Computed values

Calculations on Mg₂PtAg (Fm3̄m) with HSE12s yield a theoretical band-gap energy of 0.0 eV.
With HISS, we obtain for Mn₃PtAs (P4̄m2) a theoretical band-gap energy of 0.0 eV.
Measurements on MgSe (zincblende, F-43m) find a band gap of 4.0 eV. Calculations on NaCl-type magnesium selenide with vdW-DF3-opt1 yield a theoretical band-gap energy of 1.8 eV.
With LDA, we obtain for Lu₂Mn₃NiSn₄ (C222) a theoretical band-gap energy of 0.0 eV.
Calculations on SnPbGe₃Si₃ (Pm) ((001)-plane biaxial strain: -1%) with r2SCAN yield a theoretical band-gap energy of 0.0 eV.
With HSE06, we obtain for Ba3Mg2Cu2P4 (P-3m1) (on the lattice of Ba3Mg2Cu2As4) a theoretical band-gap energy of 1.0 eV.
As measured, AgAlS2 (chalcopyrite, I-42d) has a band gap of 3.13 eV. Calculations on silver aluminum sulfide (AgAlS₂) (R3̄m) with HSE06 yield a theoretical band-gap energy of 2.7 eV.
Experimentally, unstrained BeSe (F-43m) has a band gap of 4.2 eV. Calculations on B3 beryllium selenide ((111)-plane biaxial strain: +2.4%) with HLE17 yield a theoretical band-gap energy of 4.0 eV.